orthorhombic cesium yttrium mercury selenide (CsYHgSe3) (space group #63), structure from r2SCAN with the rVV10 vdW correction / PBEsol-1/2 / calculated band gap 2.52 eV [observed: optical gap = 2.54 eV (orthorhombic, single crystal, (001) face)]